First-principles data

formula; space group; case; functional; result
CaMgBeN2; C2/m; -; an independent-particle absorption spectrum (r2SCAN, shifted to HSE06's gap); "independent-particle electronic dielectric constant 4.94; polarization anisotropy of the absorption onset 0.65 eV; computed optical absorption edge minus bandgap 0.91 eV"
CsCdScSe3; Cmcm; -; r2SCAN with independent particles and HSE06's gap; "independent-particle electronic dielectric constant 5.60; polarization anisotropy of the absorption onset 0.30 eV; theoretical maximum solar cell efficiency for a film 500 nm thick 7.9 %; α(589 nm) 0.00 per μm"
K2ZrSe3; C2/m; -; r2SCAN with independent particles and HSE06's gap; "independent-particle electronic dielectric constant 4.35; polarization anisotropy of the absorption onset 1.08 eV; theoretical maximum solar cell efficiency for a film 500 nm thick 15.1 %; α(589 nm) 0.00 per μm"
BeCN2; I-4m2; gap: HSE06, wavelength: 589, thickness: 500; r2SCAN with independent particles and HSE06's gap; independent-particle electronic dielectric constant 3.72